{"compound": "orthorhombic Rh20CrV3", "space_group": "Fmm2", "method": "r2SCAN", "average distance from V to its 12 nearest neighbors [Å]": 2.672}